DFT results

PBEsol predicts that Rb₂AgYF₆ (rubidium silver yttrium fluoride) [Fm3̄m, No. 225] (on the lattice of Rb2KYF6) has an optical absorption threshold at 10 per micron of 5.631 eV, a 589 nm reflectivity of 4.652 %, a refractive index at 589 nm of 1.550, a 589 nm extinction coefficient of 0.000, a refractive index at 193 nm of 1.850 and a 193 nm extinction coefficient of 0.221. DD-r2SCANH gives Sr₃ZnO₄ (strontium zinc oxide) [Amm2, No. 38] an optical absorption threshold at 10 per micron of 5.249 eV, a 589 nm reflectivity of 7.295 %, a refractive index at 589 nm of 1.740, a 589 nm extinction coefficient of 0.000, a refractive index at 193 nm of 1.885 and a 193 nm extinction coefficient of 0.280. Experimentally, unstrained CdSe (P63mc) has a refractive index of 2.5 (300 K). PBEsol predicts that CdSe (cadmium selenide) [I4̄3m, No. 217] (on the lattice of HgSe) has an optical absorption threshold at 10 per micron of 2.239 eV, a 589 nm reflectivity of 22.34 %, a refractive index at 589 nm of 2.720, a 589 nm extinction coefficient of 0.416, a refractive index at 193 nm of 1.933 and a 193 nm extinction coefficient of 1.770. HSE06 predicts that In₂SSe₂ [I4₁md, No. 109] (at 2 GPa) has an optical absorption threshold at 10 per micron of 3.608 eV, a 589 nm reflectivity of 16.91 %, a refractive index at 589 nm of 2.397, a 589 nm extinction coefficient of 0.000, a refractive index at 193 nm of 2.549 and a 193 nm extinction coefficient of 1.846.